First-principles data

DFT-r2SCAN predicts that RhZrTi4 (P4/mmm, no. 123) has a mean density of states in a window of roughly ±0.2 eV centred on EF of 0.882 states/eV per atom, a direction-averaged Drude plasma frequency of 3.772 eV, an in-plane Drude plasma frequency of 4.254 eV, a Drude plasma energy ħω_p along the c axis of 2.547 eV, a mean ρ0 × λ over crystal directions of 12.46 10⁻¹⁶ Ω m² and an ab-plane ρ × λ of 9.833 10⁻¹⁶ Ω m².

BEEF-vdW predicts that AlAuZr (P63/mmc, no. 194) (+3% strain along [11-20], no Poisson relaxation) has a mean density of states in a window of roughly ±0.2 eV centred on EF of 0.866 states/eV per atom, an E_strain of 10.80 meV per atom and a uniaxial stress (tension positive) of 6.032 GPa.